{"formula": "diamond cubic silicon", "sg": "Fd-3m", "case": "C_Si-C_i, 0 charge state, S = 1, approximate D2d symmetry", "xc": "PBEsol on HSE06 geometries", "remark": "such values missed their lab check; not corrected for spin contamination", "axial ZFS D_SS from the spin-spin interaction alone [MHz]": -256, "unsigned ZFS E value (electron spin dipolar term only) [MHz]": 0.00}
{"formula": "amorphous indium gallium zinc oxide with an atomic ratio of In:Ga:Zn = 1:3:6", "case": "In atom (bonded to 6 O at 2.08 to 2.27 Å), quenched sample no. 2, free of defects", "xc": "r2SCAN with semicore states", "remark": "such values missed their lab check, which had only other elements; a learned potential made the glass", "¹¹⁵In NMR quadrupolar coupling parameter C_Q [MHz]": -215}
{"formula": "the reaction Zr(Cp)* + H* → Zr* + CpH* on Si-terminated ZrSi2(021) (axes c < a < b)", "xc": "harmonic transition-state theory on RPBE//rev-vdW-DF2", "remark": "only an estimate, as no saddle converged", "log10 of the forward rate coefficient in s⁻¹ per surface site at 200 °C, for unit coverages of the reactants": -25.3, "log10 of the forward rate coefficient in s⁻¹ per surface site at 300 °C, for unit coverages of the reactants": -18.6, "log10 of the forward rate coefficient in s⁻¹ per surface site at 400 °C, for unit coverages of the reactants": -13.9, "common logarithm of the rate constant of the back reaction in s⁻¹ per site, at 300 °C and unit coverages": 3.2}
{"formula": "gallium phosphide", "sg": "F-43m", "case": "substitutional Mn on the Ga site at the P-core 30° Shockley partial, Burgers vector 1/6⟨112⟩, line along ⟨110⟩, glide plane (111), core structure: glide set, with its core atoms paired along the line, one defect per 15.4 Å of line", "xc": "HSE06 on r2SCAN geometries", "remark": "the same calculation in r2SCAN missed its lab check in Si; includes the potential of a charged line, which depends on the cell", "dislocation binding energy for a Fermi level 0.36 eV above the valence band maximum, positive if attractive [eV]": 0.71, "dislocation binding energy for a Fermi level 1.34 eV above the valence band maximum, positive if attractive [eV]": 0.65}
{"formula": "wurtzite gallium nitride", "case": "F_N-F_N, charge-state-specific ground-state geometry", "xc": "DD-r2SCAN", "remark": "not checked against measurements", "lowest eigenvalue of the elastic dipole tensor in charge state 0 (positive for lattice expansion) [eV]": 1.1, "second-largest principal component of the elastic dipole tensor for charge state 0 (positive if the defect expands the lattice) [eV]": 13.1, "maximum eigenvalue of the elastic dipole tensor P_ij for q = 0 (positive = expansive) [eV]": 20.4}
{"formula": "clean W(110) + 3.5 Cl/nm²", "case": "recoil ejection of Cl from the surface, chlorine at the very top of the slab, attached through 3 Cl–W bonds, recoiling perpendicularly outward, 0 K, 0.85 nm² cell", "xc": "DFT-r2SCAN", "mean length of its Cl-W bonds to the surface (before the kick) [Å]": 2.56, "q_Bader of the kicked Cl (before the kick) [e]": -0.60, "mean Bader charge ⟨q_W⟩ of its bonding partners before the recoil [e]": 0.13}
{"formula": "gas-phase dissociative electron attachment e⁻ + i-C3F7OCH3 → CH3OCFCF3⁻ + CF3", "case": "parent molecule: heptafluoroisopropyl methyl ether", "xc": "r2SCAN-D4//ωB97X-D3(BJ)", "remark": "not checked against measurements", "minimum energy thermochemically required for the reaction at 0 K [eV]": 2.16}
{"formula": "gas-phase reaction [Mg(OiPr)2]2 → 2 Mg(OiPr)2", "xc": "PBE0-D3(BJ)", "remark": "not checked against measurements", "dissociation enthalpy at 298 K [kJ/mol]": 296.4, "entropy of reaction at 298 K and 1 bar [J/(mol K)]": 220}